r²SCAN+rVV10 predicts that the etch step (*O)Si(OH)3 + H2O(g) + H2O(g) → *OH + H2O(g) + Si(OH)4(g) (H2O breaking the last Si-O back bond, with a second H2O as the proton's relay; once the site has reacted with 2 H2O) on amorphous SiO2 surface with 1.4 free OH/nm² (at the silicon atom originally bound to oxygen at 1.62, 1.62, 1.63 and 1.64 Å, with the 1.64 Å bond being cleaved, 1.45 nm² slab model) (remark: this method missed its lab check on barriers; a higher saddle may lie on the way; one patch of a glass that a learned potential made; one site of one small amorphous model; the surface is metastable, as it has a lower form) has a ΔE‡ relative to the adsorbed reactants of 1.09 eV, a barrier height relative to the separated reactants of -0.24 eV, a reverse barrier height measured from the adsorbed product state of 0.69 eV and a ΔE_overall (maximum of later-state minus earlier-state energy, incl. desorption) of 2.28 eV. rev-vdW-DF2//r²SCAN+rVV10 predicts that the ligand transfer F* + SiHCl(CH3)2 → Cl* + SiHF(CH3)2, which hands Cl to a top Y atom (originally bonded to 3 O and 3 F) on surface-fluorinated bixbyite Y2O3(111) (F coverage: 3.1 atoms/nm²) (lateral cell area of 1.94 nm²) (remark: r2SCAN+rVV10 missed its lab check on barriers; the reagent may bind far more strongly at the surface's O) has an intrinsic barrier from the adsorbed state of 1.01 eV and a max_(i<j) (Ej − Ei) along the reaction path, including desorption of 1.01 eV. r²SCAN+rVV10 predicts that the ligand transfer F* + Hhfac → hfac* + HF, which hands hfac to a top Zr atom (originally bonded to 6 F) on β-ZrF4 (-111) surface (lateral cell area of 1.80 nm²) (remark: this method missed its lab check on barriers; the barrier may be largely the molecule's release from another site) has an intrinsic barrier from the adsorbed state of 0.86 eV, a TS energy relative to separated reactants of -0.19 eV, an Ea,rev (from the adsorbed products) of 0.13 eV and a max_(i<j) (Ej − Ei) along the reaction path, including desorption of 0.91 eV. rev-vdW-DF2//r²SCAN+rVV10 gives the etch step (*Si)SiF3 + Cl(g) → *Si• + SiClF3(g) (Cl• breaking the last Si-Si back bond; once the site has reacted with 2 F2) on Si(111):F with one F per top Si (lateral cell area of 1.15 nm²) (remark: r2SCAN+rVV10 missed its lab check on barriers; an adsorbed atom starts beneath the surface; semilocal DFT tends to lower or remove radicals' barriers) an intrinsic barrier from the adsorbed state of 0.05 eV. RPBE//r²SCAN+rVV10 gives the etch step (*Si)3CH + H(g) → (*Si)2CH2 + *Si• (H• breaking the C-Si back bond, from the C side) on 4H-SiC(000-1) with a single hydrogen atom chemisorbed on each first-layer C atom (periodic slab with a lateral area of 0.98 nm²) (remark: r2SCAN+rVV10 missed its lab check on barriers; a lower path may exist; on the hexagonally stacked one of this polytype's two terraces; semilocal DFT tends to lower or remove radicals' barriers) a ΔE‡ relative to the adsorbed reactants of 0.99 eV, a barrier height relative to the separated reactants of 1.07 eV, an Ea (reverse) of 0.66 eV and an effective barrier (largest energy rise from an earlier to a later state along the pathway) of 1.07 eV. HSE06-D3(BJ)//r²SCAN+rVV10 predicts that the reaction O-AlBr2* + H2O → O-AlBr(OH)* + HBr (co-reactant's ligand exchange; following O-H* + AlBr3 → O-AlBr2* + HBr; the grafted Al is bonded to one O and two OH of the surface) on hydroxylated α-Al2O3(0001), with 15.3 bridging OH per nm² (1.37 nm² cell) (remark: r2SCAN+rVV10 missed its lab check on barriers; a lower path may exist; the saddle may be that of another motion) has a forward reaction barrier from the adsorbed state of 0.66 eV, a transition state energy with respect to the isolated reactants of -0.09 eV and a reverse barrier (from the adsorbed state) of 0.33 eV. RPBE//r²SCAN+rVV10 predicts that the ligand transfer F* + AlCl(CH3)2 → Cl* + AlF(CH3)2, which hands Cl to a top Hf atom (originally bonded to 6 F; already with 1 Cl in place of as many F) on (100) HfF4 surface (lateral cell area of 1.52 nm²) (remark: r2SCAN+rVV10 missed its lab check on barriers; a higher saddle may lie on the way; a lower path may exist; the saddle may be that of another motion) has an intrinsic barrier from the adsorbed state of 0.60 eV, a TS energy relative to separated reactants of 0.20 eV, an Ea,rev (from the adsorbed products) of 0.12 eV and a max_(i<j) (Ej − Ei) along the reaction path, including desorption of 1.14 eV. ωB97M-V//r²SCAN+rVV10 predicts that the reaction AsH3(g) → AsH2* + H* (dissociative adsorption; AsH2 goes to the Al atom and H to the As atom) at two bonded surface atoms (bare Al and bare As) on clean GaAs(110) surface (1.35 nm² slab cell) (remark: r2SCAN+rVV10 missed its lab check on barriers; a higher saddle may lie on the way) has a forward reaction barrier from the adsorbed state of 1.42 eV, a transition state energy with respect to the isolated reactants of 0.61 eV and an energy barrier of the reverse step of 0.94 eV. r²SCAN+rVV10 predicts that the reaction O-GaMe2* + H2O2 → O-GaMe(OMe)* + H2O (oxidant's insertion; following O-H* + GaMe3 → O-GaMe2* + CH4; the grafted Ga is bonded to one O and one OH of the surface) on hydroxylated β-Ga2O3(010) with 5.8 terminal and 5.8 bridging OH/nm² (1.37 nm² slab cell) (remark: not checked against measurements) has a forward reaction barrier from the adsorbed state of 0.92 eV, a transition state energy with respect to the isolated reactants of -0.15 eV and an activation energy of the reverse reaction starting from the adsorbed products of 4.82 eV. RPBE//r²SCAN+rVV10 gives the reaction GaCH3(g) + H* → GaH(CH3)* (insertion in a surface bond) at a surface N atom on H-covered InN(000-1) (H on three top atoms in four, 1.30 nm² cell) (remark: not checked against measurements) a forward reaction barrier from the adsorbed state of 1.15 eV, a transition state energy with respect to the isolated reactants of 0.42 eV and an energy barrier of the reverse step of 0.89 eV. rev-vdW-DF2//r²SCAN+rVV10 predicts that the reaction GeH4(g) → GeH3* + H* (dissociative adsorption) at the two atoms of one dimer (bare As and bare As) on clean GaAs(001)-c(4×4)β (the dimer is the middle one of its block, 1.28 nm² cell) (remark: r2SCAN+rVV10 missed its lab check on barriers) has a forward reaction barrier from the adsorbed state of 1.59 eV, a transition state energy with respect to the isolated reactants of 1.37 eV and an overall reaction barrier, maximum energy rise from any state to a subsequent state of 1.59 eV. HSE06-D3(BJ)//r²SCAN+rVV10 with a CCSD(T) cluster correction gives the etch step (*N)2(*NH)SiF + CF4(g) → (*N)2SiF2 + *NH(CF3) (CF4 breaking the Si-N back bond (to *NH)) on β-Si3N4(0001) with 6.0 F and 6.0 NH per nm² (1.50 nm² cell) (remark: r2SCAN+rVV10 missed its lab check on barriers; a structure isn't fully relaxed) a ΔE‡ relative to the adsorbed reactants of 5.17 eV, a barrier height relative to the separated reactants of 4.99 eV, a back-reaction barrier from an intermediate of 2.14 eV and an effective barrier (largest energy rise from an earlier to a later state along the pathway) of 5.17 eV.